First-principles data

crystal, symmetry, case, method, remark, energy of formation [eV/atom], measured
Ta2VC3, I4/mmm, -, PBE, doubtful: it includes the strain energy of another functional's geometry, -0.57, -
MoW, "Cmmm, No. 65", -, PET-MAD-S 1.6 (machine-learned potential), -, 0.00, -
WPBr, R3m, "sheet, 1 layer", PET-OMAD-S+D3(BJ) (machine-learned potential), -, -0.02, -
In4AuAg3N4I4, "C2, No. 5", -, PBE+D3(BJ), -, 0.08, -
Al4ZrBaSi3Ge, "Pm, No. 6", -, vdW-DF-C09, -, -0.25, -
GeSn2SiO8, Pmmm, -, PBE, -, -1.77, -
NbTaLiKO6, "R3, No. 146", -, MACE-MPA-0+D3(BJ) (machine-learned potential), -, -2.72, -
La3In, Fm-3m, -, RPBE, -, -0.14, -
Ge5Si9, "C2, No. 5", -, PBE, -, 0.02, -
CsCl-type AuMg, -, -, MACE-MPA-0 (machine-learned potential), -, -0.61, -
VTaC, "P3m1, No. 156", -, WC, doubtful: it includes the strain energy of another functional's geometry, -0.58, -
Co2Zr2Mg3Ba2, "P2/m, No. 10", -, r2SCAN, doubtful: it includes the strain energy of another functional's geometry, 0.19, -
GaAlNaKTe4, "I222, No. 23", -, r2SCAN, -, -0.83, -
Bi3SbTe6, Cm, -, r²SCAN+rVV10, doubtful: it includes the strain energy of another functional's geometry, -0.23, -
AlIn4As2P2Sb, "C2, No. 5", -, PET-OMAD-S (machine-learned potential), -, -0.21, -
SnNi, "Pnma, No. 62", -, PBEsol, -, -0.25, SnNi (phase not stated): formation enthalpy = -62.7 kJ/mol (298 K)
W2Nb2S6TeSe, "Pm, No. 6", -, vdW-DF-cx, -, -1.00, -
Hg6Zn2SeSTe6, "R3m, No. 160", -, PBEsol, -, -0.21, -
Al2GaInSb4, "Cm, No. 8", -, PBEsol, doubtful: it includes the strain energy of another functional's geometry, -0.08, -
Ni3Bi3S8, "R-3m, No. 166", -, PET-OMat-S (machine-learned potential), -, -0.16, -
LaSbTe, "P4/nmm, No. 129", -, MS2, doubtful: it includes the strain energy of another functional's geometry, -1.36, -
Fe2CoPt2Mn2Ni, C2/m, -, PBE, -, -0.02, -
ZnCd2Te3, "Pm, No. 6", -, PBEsol, -, -0.37, -
dititanium carbide, "R-3m, No. 166", -, PBE+rVV10L, doubtful: it includes the strain energy of another functional's geometry, -0.69, -
Ga3AlSc2N6, "C2/m, No. 12", -, PBE, doubtful: it includes the strain energy of another functional's geometry, -0.77, -
Ba2ZrTiO6, Fm-3m, -, LDA, -, -3.62, -
B4 magnesium selenide, -, -, PW91, doubtful: it includes the strain energy of another functional's geometry, -1.32, MgSe (phase not stated): formation enthalpy = -65.2 kcal/mol (298 K)
Zr2VN3, P-3m1, -, PBE, doubtful: it includes the strain energy of another functional's geometry, -1.42, -
Al6CuPt2NiCo2, "Pmm2, No. 25", -, r2SCAN, doubtful: it includes the strain energy of another functional's geometry, -0.70, -
ReSTe, P63mc, -, MS2, doubtful: it includes the strain energy of another functional's geometry, -0.03, -
MoWO6, "Pc, No. 7", -, WC, doubtful: it includes the strain energy of another functional's geometry, -2.09, -
IrTiSi2, "P2_1/m, No. 11", -, PBE, -, -0.61, -